Computed values

O interstitial at the (101) twin boundary of MnP-type NiSi, 0.99 solute atoms per nm² / RPBE (remark: not checked against measurements; a lower structure may exist) / segregation energy from the same sort of site in bulk NiSi (negative if bound) (most stable site): -1.15 eV